Simulation summary

Compound, Symmetry, System, Method, Remark, Result
the gas-phase ion-pair formation e⁻ + Ru(EtCp)Et(CO)2 → Ru(EtCp)Et(CO)⁻ (rearranged) + CO⁺ + e⁻, -, -, r2SCAN-D4//ωB97X-D3(BJ), not checked against measurements, "E_th (thermochemical, 0 K) 14.84 eV"
reactant complex (RC) of the oxidative addition RhCl3(g) + HCl(g) → RhHCl4(g), -, singlet, ωB97M-V//ωB97X-D3(BJ), not checked against measurements; a ground state's spin is unsure, 298 K enthalpy referenced to the isolated reactants -49.1 kJ/mol
interstitial Al in amorphous LaAlO3, -, "charge +1, mean over cells", PBEsol on r2SCAN geometries, not checked against measurements; a learned potential made the glass; a saddle is unconfirmed, "migration energy barrier to a distance of 10 Å, referenced to the lowest site 2.98 eV"
a-InGaZnO4, -, "Ga atom (bonded to 4 O; 3.10 Å from the defect) at an O vacancy holding two H (charge +2; as one H on metal and a hydroxyl; the missing O was bonded to 2 Ga and 1 Zn; nearest metals Ga at 2.0 Å, Zn at 2.1 Å, Ga at 2.5 Å, Ga at 3.1 Å and In at 3.4 Å)", r2SCAN, such values missed their lab check; a learned potential made the glass, gallium-71 quadrupolar coupling C_Q -16.6 MHz; asymmetry parameter η of the electric field gradient tensor 0.87
a-InGaZnO (In:Ga:Zn = 3:1:1), -, "In atom (neighbours O at 2.10, 2.18, 2.18, 2.22, 2.25 and 2.34 Å; nearest metal Zn at 2.98 Å; 3.66 Å from the defect) at interstitial H (charge 0; as H on metal; nearest metals Zn at 1.7 Å, In at 1.9 Å, In at 3.4 Å, In at 3.5 Å and Zn at 3.6 Å)", r2SCAN, a learned potential made the glass; the structure isn't a minimum in HSE06; this method's Ga and In couplings were 30 to 70% too small in two measured radicals; the isotropic part lacks core polarization; this form is never the stable one in HSE06, ¹¹⁵In Fermi contact hyperfine coupling -61.3 MHz; ¹¹⁵In A-tensor principal value (smallest by absolute value) -59.5 MHz; principal ¹¹⁵In hyperfine coupling constant of intermediate magnitude -61.5 MHz; A_max(¹¹⁵In) (hyperfine principal value of largest magnitude) -62.8 MHz
bare monoclinic HfO2(-111), -, "ordered monolayer of the sulfonic acid C4H10O3S (R-SO3H → RSO3* + H*, R = butyl, H* on a surface anion), 2.29 molecules per nm², 1 per cell", rev-vdW-DF2, -, tail gauche bond count 0 per cell; average number of bonds formed with the substrate 2 per molecule; mean O_ads–Hf_surf bond length 2.22 Å
amorphous Ga-Zn-O with Ga:Zn = 5:1, -, "Ga atom (bonded to 4 O; 3.96 Å from the defect) at interstitial H (charge +1; as a hydroxyl; nearest metals Ga at 2.5 Å, Zn at 2.6 Å, Ga at 2.8 Å, Ga at 3.4 Å and Zn at 3.5 Å)", r2SCAN, "not checked against measurements; a learned potential made the glass; includes a lasting rearrangement of the glass; without the cell's charged background, about 0.2 eV higher per unit of positive charge; with the core hole its sign may differ", "initial-state gallium 1s core-electron binding energy minus its mean value in the film without defects -0.12 eV; Ga 1s binding energy shift in the initial-state approximation, relative to the same atom without the defect 0.07 eV"
2H-phase WS2 (P63/mmc) with 6.25% substitution of Cl for S (dopant density 2.3×10²¹ cm⁻³), -, "bulk layered crystal, periodic array of neutral dopants, at the undoped r2SCAN+rVV10 lattice, no spin-orbit coupling", LAK on r2SCAN+rVV10 geometries, "not checked against measurements; dopant states pin the Fermi level, so the carrier count is an estimate", shift on doping of the fourth-lowest level into which the conduction band edge splits (majority spin) 0.123 eV; spectral weight of the fourth-lowest level into which the conduction band edge splits (majority spin) 10 %
RuF on NH-precovered Ru(0001) (9.8 NH/nm²), -, 1.02 nm² cell, r2SCAN+rVV10//rev-vdW-DF2, the same calculation in rev-vdW-DF2 missed its lab check on clean surfaces, formation energy referenced to solid Ru and gas-phase HF and H2 1.15 eV; ΔE_ads relative to the clean surface (positive = weaker adsorption) 0.97 eV
an isolated pair of neutral H and Re atoms, -, "lowest electronic state found, positive if the Re end is positive", scalar-relativistic r2SCAN, -, dipole moment at a separation of 1.3 Å 0.91 D; dipole moment at a separation of 1.4 Å 0.97 D
methylated amorphous SiO2 with 2.8 × 10¹⁴ Si-CH3/cm² and 1.4 × 10¹⁴ OH/cm² (SiOCH model), -, "bis(acetylacetonato)dicarbonylruthenium adsorbed on a full inhibitor layer of bis(dimethylamino)dimethylsilane (bound by SiMe2(NMe2)2 + H* → SiC4H12N* + C2H7N; 0.7 per nm²), 1.45 nm² cell, gas at 10 Pa", transition-state theory on optB88-vdW//r2SCAN+rVV10, not checked against measurements; one patch of a glass that a learned potential made; the slab may have a lower form; with estimated vibrations, "common logarithm of the fraction of sites occupied by the intact molecule at equilibrium at 250 °C, disregarding reactions -5.1"
V8N, P42/mnm, -, r2SCAN+rVV10//rev-vdW-DF2, not checked against measurements, E_form -0.40 eV/atom